[DFT (r2SCAN)] Co2Ta9S6 in P-62m: field gradient Vzz (Co) = 4.47 ×10²¹ V/m², field gradient's asymmetry (Co) = 0.00, quadrupole coupling size (Co) = 45.4 MHz, highest NQR line (Co) = 9.74 MHz
[DFT (r2SCAN)] YMn2GaC in Cmcm: field gradient Vzz (Ga) = -4.68 ×10²¹ V/m², field gradient's asymmetry (Ga) = 0.70, quadrupole coupling size (Ga) = 19.3 MHz, highest NQR line (Ga) = 10.4 MHz, field gradient Vzz (C) = -2.86 ×10²¹ V/m², field gradient's asymmetry (C) = 0.49
[r2SCAN+rVV10] C4H10BrNO in P2_1/c: field gradient Vzz (O) = -19.1 ×10²¹ V/m², field gradient's asymmetry (O) = 0.84, quadrupole coupling size (O) = 11.8 MHz, highest NQR line (O) = 3.20 MHz, field gradient Vzz (N) = -1.98 ×10²¹ V/m², field gradient's asymmetry (N) = 0.92
[DFT (r2SCAN)] HfZr2In in P4/mmm: field gradient Vzz (Hf) = -9.89 ×10²¹ V/m², field gradient's asymmetry (Hf) = 0.00, quadrupole coupling size (Hf) = 806 MHz, highest NQR line (Hf) = 173 MHz, field gradient Vzz (Zr) = -2.97 ×10²¹ V/m², field gradient's asymmetry (Zr) = 0.00